r2SCAN+rVV10 gives Br$_5$KNOOs (space group P-1, triclinic) a field gradient Vzz (Os) of -31.1 ×10²¹ V/m² and a field gradient's asymmetry (Os) of 0.02.

r²SCAN gives GaIrZr$_4$ (space group P4/mcc, tetragonal) a field gradient Vzz (Ir) of -26.6 ×10²¹ V/m² and a field gradient's asymmetry (Ir) of 0.00.

r2SCAN+rVV10 gives BaBi$_2$HgK$_2$ (space group Pmc2$_1$, orthorhombic) a field gradient Vzz (Hg) of -9.44 ×10²¹ V/m² and a field gradient's asymmetry (Hg) of 0.92.

r²SCAN predicts that FeIrRhV (space group I-4m2, tetragonal) has a field gradient Vzz (Ir) of 11.9 ×10²¹ V/m², a field gradient's asymmetry (Ir) of 0.00, a quadrupole coupling size (Ir) of 235 MHz and a highest NQR line (Ir) of 118 MHz.

r²SCAN predicts that GaNiPtSc (space group P-3m1, trigonal) has a field gradient Vzz (Pt) of -20.2 ×10²¹ V/m² and a field gradient's asymmetry (Pt) of 0.00.

r2SCAN+rVV10 gives F$_5$GeHg (space group P-1, triclinic) a field gradient Vzz (Hg) of -27.8 ×10²¹ V/m², a field gradient's asymmetry (Hg) of 0.24, a quadrupole coupling size (Hg) of 260 MHz and a highest NQR line (Hg) of 131 MHz.

r²SCAN predicts that CoPtGa2 (space group P4/mmm) has a field gradient Vzz (Co) of 0.34 ×10²¹ V/m², a quadrupole coupling size (Co) of 3.49 MHz, a highest NQR line (Co) of 0.747 MHz, a field gradient Vzz (Pt) of -6.04 ×10²¹ V/m² and a field gradient's asymmetry (Pt) of 0.00.

r²SCAN gives AsAuPd$_2$ (space group Cmcm, orthorhombic) a field gradient Vzz (Au) of 8.70 ×10²¹ V/m², a field gradient's asymmetry (Au) of 0.43, a quadrupole coupling size (Au) of 115 MHz and a highest NQR line (Au) of 59.3 MHz.

r²SCAN predicts that AuGaO$_2$ (space group R-3m, rhombohedral) has a field gradient Vzz (Au) of -17.1 ×10²¹ V/m², a field gradient's asymmetry (Au) of 0.00, a quadrupole coupling size (Au) of 226 MHz and a highest NQR line (Au) of 113 MHz.

r2SCAN+rVV10 gives K2AuVSe4 (space group Fddd) a field gradient Vzz (Au) of -12.0 ×10²¹ V/m² and a field gradient's asymmetry (Au) of 0.14.

r²SCAN predicts that Ac$_2$HgO$_8$Pu (space group P2/m, monoclinic) has a field gradient Vzz (Hg) of -72.1 ×10²¹ V/m², a field gradient's asymmetry (Hg) of 0.13, a quadrupole coupling size (Hg) of 674 MHz and a highest NQR line (Hg) of 338 MHz.

r²SCAN predicts that RbAu(SeO4)2 (space group C2/m) has a field gradient Vzz (Au) of -5.32 ×10²¹ V/m² and a field gradient's asymmetry (Au) of 0.25.

r²SCAN gives Nb2IrGa (space group Pmmm) a field gradient Vzz (Ir) of -14.5 ×10²¹ V/m² and a field gradient's asymmetry (Ir) of 0.30.

r²SCAN predicts that Ni$_6$TiZr$_5$ (space group C2/m, monoclinic) has a field gradient Vzz (Ti) of -0.75 ×10²¹ V/m², a field gradient's asymmetry (Ti) of 0.67, a quadrupole coupling size (Ti) of 4.46 MHz and a highest NQR line (Ti) of 0.910 MHz.

r2SCAN+rVV10 gives Cs3OsCl7 (space group P4/mbm) a field gradient Vzz (Os) of 41.0 ×10²¹ V/m², a field gradient's asymmetry (Os) of 0.04, a quadrupole coupling size (Os) of 854 MHz and a highest NQR line (Os) of 427 MHz.

r²SCAN predicts that Ga$_3$Ni$_4$Pt (space group Pmma, orthorhombic) has a field gradient Vzz (Pt) of -6.15 ×10²¹ V/m² and a field gradient's asymmetry (Pt) of 0.12.

r²SCAN predicts that AcGa$_2$Ir$_2$Li (space group P-3m1, trigonal) has a field gradient Vzz (Ir) of 8.77 ×10²¹ V/m², a field gradient's asymmetry (Ir) of 0.00 and a quadrupole coupling size (Ir) of 173 MHz.

r²SCAN predicts that Ba4ZnN (space group I41/a) has a field gradient Vzz (Ba) of -17.0 ×10²¹ V/m², a field gradient's asymmetry (Ba) of 0.67, a quadrupole coupling size (Ba) of 96.9 MHz, a highest NQR line (Ba) of 51.9 MHz, a field gradient Vzz (Zn) of -1.81 ×10²¹ V/m² and a field gradient's asymmetry (Zn) of 0.00.

r²SCAN gives CuLa$_2$Pt (space group Pmc2$_1$, orthorhombic) a field gradient Vzz (Pt) of -21.6 ×10²¹ V/m² and a field gradient's asymmetry (Pt) of 0.92.

r²SCAN gives FeIr$_3$P$_4$Y$_2$ (space group P-4m2, tetragonal) a field gradient Vzz (Fe) of 0.79 ×10²¹ V/m².

r²SCAN predicts that IrTi$_2$Zn$_2$ (space group Cmmm, orthorhombic) has a field gradient Vzz (Ir) of -3.13 ×10²¹ V/m² and a field gradient's asymmetry (Ir) of 0.42.

r²SCAN predicts that AlIrO$_6$Sr (space group P312, trigonal) has a field gradient Vzz (Ir) of 10.1 ×10²¹ V/m², a field gradient's asymmetry (Ir) of 0.80, a quadrupole coupling size (Ir) of 200 MHz and a highest NQR line (Ir) of 110 MHz.

r²SCAN gives CoIr$_2$Sc$_4$ (space group R-3m, rhombohedral) a field gradient Vzz (Co) of 0.32 ×10²¹ V/m², a field gradient's asymmetry (Co) of 0.25, a quadrupole coupling size (Co) of 3.27 MHz, a highest NQR line (Co) of 0.697 MHz, a field gradient Vzz (Ir) of 0.75 ×10²¹ V/m² and a field gradient's asymmetry (Ir) of 0.57.

r²SCAN predicts that Au$_2$IrMg$_4$ (space group R-3m, rhombohedral) has a field gradient Vzz (Ir) of -3.89 ×10²¹ V/m², a field gradient's asymmetry (Ir) of 0.00, a quadrupole coupling size (Ir) of 76.7 MHz, a highest NQR line (Ir) of 38.3 MHz, a field gradient Vzz (Au) of -5.42 ×10²¹ V/m² and a field gradient's asymmetry (Au) of 0.00.